Computed values

DFT (LDA) gives Al3GaInN5 in Imm2 (remark: doubtful) a hole conductivity effective mass (directional harmonic mean) of 0.593 m_0. DFT (LDA) gives Zn4CdTe4S in I-4 a hole conductivity effective mass (directional harmonic mean) of 0.212 m_0, a Voigt–Reuss–Hill shear modulus of 25.21 GPa, an E_Hill of 65.97 GPa, a c11 of 85.57 GPa and a c12 of 40.08 GPa. rev-vdW-DF2+U gives cadmium pyrophosphate (Cd2P2O7) in C2/m a hole conductivity effective mass (directional harmonic mean) of 1.496 m_0. vdW-DF3-opt1 gives Hf2PbBaO6 in Cm (remark: doubtful) a hole conductivity effective mass (directional harmonic mean) of 3.837 m_0. DFT-PBEsol gives SnRb2H6 in Fm-3m a hole conductivity effective mass (directional harmonic mean) of 0.906 m_0, a Voigt–Reuss–Hill shear modulus of 7.96 GPa, an E_Hill of 20.26 GPa, a c11 of 24.20 GPa and a c12 of 10.23 GPa. rVV10 predicts that Zn3Pb3TeSe5 in Cm has a hole conductivity effective mass (directional harmonic mean) of 0.356 m_0, a Voigt–Reuss–Hill shear modulus of 10.94 GPa, an E_Hill of 28.76 GPa, a maximum zone-centre vibrational frequency of the computational cell of 235.3 cm^-1, an alloy formation enthalpy from the R3m parent compounds PbZnSe2 and PbZnTe2 of -0.243 meV atom⁻¹ and a Poisson's ratio from the Hill-averaged bulk and shear moduli of 0.315. r²SCAN+rVV10 predicts that PbZn3SeTe3 in Pmm2 has a hole conductivity effective mass (directional harmonic mean) of 0.572 m_0. DFT (LDA) predicts that WScN3 in P2_1/m (remark: doubtful) has a hole conductivity effective mass (directional harmonic mean) of 0.591 m_0. AM05 gives SnPbS3 in C2/m a hole conductivity effective mass (directional harmonic mean) of 0.617 m_0. SCAN+rVV10 predicts that MnCd2S3 in P6_3mc (remark: not the ground state) has a hole conductivity effective mass (directional harmonic mean) of 0.455 m_0 and a maximum spin magnetic moment on a single atom of 4.456 μ_B. r²SCAN+D3(BJ)-ATM predicts that MgCaSrP2 in Cmc2_1 has a hole conductivity effective mass (directional harmonic mean) of 0.512 m_0. DFT-PBEsol gives Al4SrBaO8 in P-31m a hole conductivity effective mass (directional harmonic mean) of 2.165 m_0, a Voigt–Reuss–Hill shear modulus of 50.00 GPa, an E_Hill of 129.0 GPa, a c11 of 189.9 GPa and a c12 of 92.10 GPa.